Calculated properties

Y-Ni-Ga compound YNiGa4 (space group Cmcm), r²SCAN meta-GGA geometry, axes labelled b, c, a from longest to shortest by r²SCAN + Boltzmann transport with a constant mean free path (remark: this method missed its lab check) → 1/(e·abs(mean RH)) at 295 K 2.96 ×10²² cm⁻³, μ_Hall/ℓ (T = 295 K, MFP ℓ in nm) 1.31 cm² V⁻¹ s⁻¹
NiPdAs (nickel palladium arsenide) (space group P-62m), crystal structure from r2SCAN by r²SCAN + Boltzmann transport with a constant mean free path (remark: this method missed its lab check; the bands' parts of the mean Hall coefficient nearly cancel, so unequal scattering could change even its sign) → 1/(e·abs(mean RH)) at 295 K 14.8 ×10²² cm⁻³, μ_Hall/ℓ (T = 295 K, MFP ℓ in nm) 0.332 cm² V⁻¹ s⁻¹
LuTe3 (lutetium telluride) (space group Cmcm), r²SCAN meta-GGA geometry, axes labelled b, c, a from longest to shortest by PBEsol + Boltzmann transport with a constant mean free path (remark: the same calculation in r2SCAN missed its lab check; without dispersion, so weakly bound layers or chains may lie too far apart; so anisotropic that a polycrystal's value can lie far from the mean; numerically unsure, as it hardly conducts in one direction) → 1/(e·abs(mean RH)) at 295 K 2.24 ×10²² cm⁻³
4H-Ag, crystal structure from r2SCAN by LAK + Boltzmann transport with a constant mean free path (remark: the same calculation in r2SCAN missed its lab check) → 1/(e·abs(mean RH)) at 295 K 8.34 ×10²² cm⁻³, μ_Hall/ℓ (T = 295 K, MFP ℓ in nm) 0.871 cm² V⁻¹ s⁻¹
B2 TiRe, crystal structure from r2SCAN by HSE06 + Boltzmann transport with a constant mean free path (remark: the same calculation in r2SCAN missed its lab check) → 1/(e·abs(mean RH)) at 295 K 3.55 ×10²² cm⁻³, μ_Hall/ℓ (T = 295 K, MFP ℓ in nm) 2.80 cm² V⁻¹ s⁻¹
HfRhGe (hafnium rhodium germanide) (space group Pnma), r2SCAN cell and atomic positions, with c > a > b by PBEsol + Boltzmann transport with a constant mean free path (remark: the same calculation in r2SCAN missed its lab check) → 1/(e·abs(mean RH)) at 295 K 7.25 ×10²² cm⁻³, μ_Hall/ℓ (T = 295 K, MFP ℓ in nm) 0.522 cm² V⁻¹ s⁻¹
Zr2CS MAX phase, crystal structure from r2SCAN by HSE06 + Boltzmann transport with a constant mean free path (remark: the same calculation in r2SCAN missed its lab check; so anisotropic that a polycrystal's value can lie far from the mean) → 1/(e·abs(mean RH)) at 295 K 0.351 ×10²² cm⁻³, μ_Hall/ℓ (T = 295 K, MFP ℓ in nm) 6.04 cm² V⁻¹ s⁻¹
Y-Pd-Pb compound YPdPb (space group P-62m), crystal structure from r2SCAN by r²SCAN+SOC + Boltzmann transport with a constant mean free path (remark: the same calculation in r2SCAN missed its lab check; so anisotropic that a polycrystal's value can lie far from the mean) → 1/(e·abs(mean RH)) at 295 K 1.11 ×10²² cm⁻³, μ_Hall/ℓ (T = 295 K, MFP ℓ in nm) 2.02 cm² V⁻¹ s⁻¹
NbRh (space group P4/mmm), r2SCAN structure by PBEsol + Boltzmann transport with a constant mean free path (remark: the same calculation in r2SCAN missed its lab check; the lattice has imaginary phonons at 295 K in one or more functionals) → 1/(e·abs(mean RH)) at 295 K 8.93 ×10²² cm⁻³, μ_Hall/ℓ (T = 295 K, MFP ℓ in nm) 1.21 cm² V⁻¹ s⁻¹
LaCo2B2 (space group I4/mmm), r2SCAN structure by r²SCAN + Boltzmann transport with a constant mean free path (remark: this method missed its lab check) → 1/(e·abs(mean RH)) at 295 K 2.84 ×10²² cm⁻³, μ_Hall/ℓ (T = 295 K, MFP ℓ in nm) 1.49 cm² V⁻¹ s⁻¹
spinel CuCo2S4, crystal structure from r2SCAN by HSE06 + Boltzmann transport with a constant mean free path (remark: the same calculation in r2SCAN missed its lab check) → 1/(e·abs(mean RH)) at 295 K 0.916 ×10²² cm⁻³, μ_Hall/ℓ (T = 295 K, MFP ℓ in nm) 3.31 cm² V⁻¹ s⁻¹
Li4La3Ge4 (lithium lanthanum germanide) (space group Immm), relaxed using the r2SCAN functional, a the shortest axis and c the longest by LAK + Boltzmann transport with a constant mean free path (remark: the same calculation in r2SCAN missed its lab check; so anisotropic that a polycrystal's value can lie far from the mean) → 1/(e·abs(mean RH)) at 295 K 0.941 ×10²² cm⁻³, μ_Hall/ℓ (T = 295 K, MFP ℓ in nm) 1.84 cm² V⁻¹ s⁻¹
LaNi2Si2 (space group I4/mmm), r2SCAN structure by HSE06 + Boltzmann transport with a constant mean free path (remark: the same calculation in r2SCAN missed its lab check) → 1/(e·abs(mean RH)) at 295 K 22.9 ×10²² cm⁻³, μ_Hall/ℓ (T = 295 K, MFP ℓ in nm) 0.239 cm² V⁻¹ s⁻¹
β-MoNi4, crystal structure from r2SCAN by HSE06 + Boltzmann transport with a constant mean free path (remark: the same calculation in r2SCAN missed its lab check) → 1/(e·abs(mean RH)) at 295 K 8.75 ×10²² cm⁻³, μ_Hall/ℓ (T = 295 K, MFP ℓ in nm) 0.625 cm² V⁻¹ s⁻¹
BiPd2O4 (bismuth palladium oxide) (space group P-1), relaxed using the r2SCAN functional, a the shortest axis and c the longest by r²SCAN + Boltzmann transport with a constant mean free path (remark: this method missed its lab check; it has a gap, or nearly one, in some functional, so may be no metal; so anisotropic that a polycrystal's value can lie far from the mean) → 1/(e·abs(mean RH)) at 295 K 0.246 ×10²² cm⁻³, μ_Hall/ℓ (T = 295 K, MFP ℓ in nm) 3.80 cm² V⁻¹ s⁻¹
PdSn (space group Pnma), r2SCAN structure, axes b < a < c by r²SCAN+SOC + Boltzmann transport with a constant mean free path (remark: the same calculation in r2SCAN missed its lab check) → 1/(e·abs(mean RH)) at 295 K 4.04 ×10²² cm⁻³, μ_Hall/ℓ (T = 295 K, MFP ℓ in nm) 0.911 cm² V⁻¹ s⁻¹
La-Ga compound La3Ga (space group Pm-3m), crystal structure from r2SCAN by r²SCAN + Boltzmann transport with a constant mean free path (remark: this method missed its lab check; the lattice has imaginary phonons at 295 K in one or more functionals) → 1/(e·abs(mean RH)) at 295 K 4.14 ×10²² cm⁻³, μ_Hall/ℓ (T = 295 K, MFP ℓ in nm) 1.37 cm² V⁻¹ s⁻¹
Li2PdSb (space group F-43m), r2SCAN structure by PBEsol + Boltzmann transport with a constant mean free path (remark: the same calculation in r2SCAN missed its lab check) → 1/(e·abs(mean RH)) at 295 K 2.53 ×10²² cm⁻³, μ_Hall/ℓ (T = 295 K, MFP ℓ in nm) 2.12 cm² V⁻¹ s⁻¹
Hf-Bi compound HfBi2 (space group Pnnm), DFT-r2SCAN optimised structure, c0 < a0 < b0 by r²SCAN+SOC + Boltzmann transport with a constant mean free path (remark: the same calculation in r2SCAN missed its lab check; without dispersion, so weakly bound layers or chains may lie too far apart; the mean Hall coefficient's sign depends on the scattering that is assumed; so anisotropic that a polycrystal's value can lie far from the mean) → 1/(e·abs(mean RH)) at 295 K 1.73 ×10²² cm⁻³, μ_Hall/ℓ (T = 295 K, MFP ℓ in nm) 0.417 cm² V⁻¹ s⁻¹
Ti2CdC MAX phase, crystal structure from r2SCAN by r²SCAN+SOC + Boltzmann transport with a constant mean free path (remark: the same calculation in r2SCAN missed its lab check; so anisotropic that a polycrystal's value can lie far from the mean) → 1/(e·abs(mean RH)) at 295 K 1.40 ×10²² cm⁻³, μ_Hall/ℓ (T = 295 K, MFP ℓ in nm) 3.11 cm² V⁻¹ s⁻¹
CuBi (space group Pmma), r2SCAN structure, axes b < a < c by r²SCAN + Boltzmann transport with a constant mean free path (remark: this method missed its lab check; without dispersion, so weakly bound layers or chains may lie too far apart; the bands' parts of the mean Hall coefficient nearly cancel, so unequal scattering could change even its sign; so anisotropic that a polycrystal's value can lie far from the mean) → 1/(e·abs(mean RH)) at 295 K 8.21 ×10²² cm⁻³, μ_Hall/ℓ (T = 295 K, MFP ℓ in nm) 0.390 cm² V⁻¹ s⁻¹
Ca-Pd-In compound CaPdIn4 (space group Cmcm), r²SCAN meta-GGA geometry, axes labelled b, c, a from longest to shortest by r²SCAN + Boltzmann transport with a constant mean free path (remark: this method missed its lab check) → 1/(e·abs(mean RH)) at 295 K 3.32 ×10²² cm⁻³, μ_Hall/ℓ (T = 295 K, MFP ℓ in nm) 1.15 cm² V⁻¹ s⁻¹
YNi2Ge2 (yttrium nickel germanide) (space group I4/mmm), crystal structure from r2SCAN by r²SCAN+SOC + Boltzmann transport with a constant mean free path (remark: the same calculation in r2SCAN missed its lab check) → 1/(e·abs(mean RH)) at 295 K 25.2 ×10²² cm⁻³, μ_Hall/ℓ (T = 295 K, MFP ℓ in nm) 0.221 cm² V⁻¹ s⁻¹
Ca2Rh5B4 (calcium rhodium boride) (space group Fmmm), relaxed using the r2SCAN functional, a the shortest axis and c the longest by LAK + Boltzmann transport with a constant mean free path (remark: the same calculation in r2SCAN missed its lab check) → 1/(e·abs(mean RH)) at 295 K 1.17 ×10²² cm⁻³, μ_Hall/ℓ (T = 295 K, MFP ℓ in nm) 2.96 cm² V⁻¹ s⁻¹
A15 Ta3Sb, crystal structure from r2SCAN by r²SCAN+SOC + Boltzmann transport with a constant mean free path (remark: the same calculation in r2SCAN missed its lab check) → 1/(e·abs(mean RH)) at 295 K 0.732 ×10²² cm⁻³, μ_Hall/ℓ (T = 295 K, MFP ℓ in nm) 1.76 cm² V⁻¹ s⁻¹
TiCuGe (space group Pnma), r2SCAN structure, axes b < a < c by LAK + Boltzmann transport with a constant mean free path (remark: the same calculation in r2SCAN missed its lab check) → 1/(e·abs(mean RH)) at 295 K 2.58 ×10²² cm⁻³, μ_Hall/ℓ (T = 295 K, MFP ℓ in nm) 1.24 cm² V⁻¹ s⁻¹
LiRh2Ge (lithium rhodium germanide) (space group Fm-3m), crystal structure from r2SCAN by HSE06 + Boltzmann transport with a constant mean free path (remark: the same calculation in r2SCAN missed its lab check) → 1/(e·abs(mean RH)) at 295 K 2.09 ×10²² cm⁻³, μ_Hall/ℓ (T = 295 K, MFP ℓ in nm) 2.71 cm² V⁻¹ s⁻¹
ScAlGe (scandium aluminum germanide) (space group Cmcm), r²SCAN meta-GGA geometry, axes labelled b, c, a from longest to shortest by r²SCAN + Boltzmann transport with a constant mean free path (remark: this method missed its lab check) → 1/(e·abs(mean RH)) at 295 K 1.74 ×10²² cm⁻³, μ_Hall/ℓ (T = 295 K, MFP ℓ in nm) 1.84 cm² V⁻¹ s⁻¹
CaIrSn2 (space group Cmcm), r2SCAN structure, axes a < c < b by r²SCAN + Boltzmann transport with a constant mean free path (remark: this method missed its lab check) → 1/(e·abs(mean RH)) at 295 K 1.65 ×10²² cm⁻³, μ_Hall/ℓ (T = 295 K, MFP ℓ in nm) 1.87 cm² V⁻¹ s⁻¹
Au-In-Ga compound Au2InGa2 (space group P63/mmc), crystal structure from r2SCAN by r²SCAN + Boltzmann transport with a constant mean free path (remark: this method missed its lab check; the bands' parts of the mean Hall coefficient nearly cancel, so unequal scattering could change even its sign) → 1/(e·abs(mean RH)) at 295 K 11.5 ×10²² cm⁻³, μ_Hall/ℓ (T = 295 K, MFP ℓ in nm) 0.442 cm² V⁻¹ s⁻¹
LaPtGe (lanthanum platinum germanide) (space group I41md), crystal structure from r2SCAN by r²SCAN+SOC + Boltzmann transport with a constant mean free path (remark: the same calculation in r2SCAN missed its lab check) → 1/(e·abs(mean RH)) at 295 K 4.05 ×10²² cm⁻³, μ_Hall/ℓ (T = 295 K, MFP ℓ in nm) 0.686 cm² V⁻¹ s⁻¹
AgCuO2 (silver copper oxide) (space group C2/m), structure optimized with r2SCAN, axes chosen so that a > c > b by r²SCAN+SOC + Boltzmann transport with a constant mean free path (remark: the same calculation in r2SCAN missed its lab check; its Fermi surface is small, so slight doping could change this greatly; it has a gap, or nearly one, in some functional, so may be no metal; the lattice has imaginary phonons at 295 K in one or more functionals; so anisotropic that a polycrystal's value can lie far from the mean) → 1/(e·abs(mean RH)) at 295 K 0.282 ×10²² cm⁻³, μ_Hall/ℓ (T = 295 K, MFP ℓ in nm) 1.27 cm² V⁻¹ s⁻¹